Q: What does PBEsol+DMFT give for In(Al) in AlGa4Fe [I4/mcm] (1 out of 4)?
A: The largest long-lived d-shell local moment in the paramagnetic state is 0.597 μB and the maximum instantaneous local moment of a d shell is 1.772 μB.

Task: estimate the HISS result for Nb(In) in ZB indium arsenide (dopant: Nb, 6.25%).
Answer: calculated energy of the lowest unoccupied state relative to the highest occupied state 0.917 eV, net spin magnetic moment per cell 2 μB and max. atomic spin moment ms 1.428 μB

Q: What does rVV10 give for Pt2HfS6 [R-3]?
A: The formation energy is -0.81 eV per atom.

Task: estimate the PBEsol+DMFT result for Rb substituting for Cs (5-fold site) in Cs3MnO3 [P1] (1 in 12).
Answer: largest long-lived d-shell local moment in the paramagnetic state 3.844 μB and maximum instantaneous local moment of a d shell 3.939 μB